## clean Mo(110) surface, full inhibitor layer of benzoic acid (bound by PhCOOH → C7H5O2* + ½ H2), 1.54 nm² cell, 2.0 molecules per nm²
r2SCAN+rVV10 results
average length of the O–Mo bonds anchoring the molecules to the surface: 2.20 Å
average length of the C–Mo bonds anchoring the molecules to the surface: 2.47 Å
Bader charge of the largest adsorbed moiety of a molecule, averaged over the molecules: -2.04 e
change in cell dipole moment relative to the uninhibited surface, positive with the positive end outward: 0.70 e Å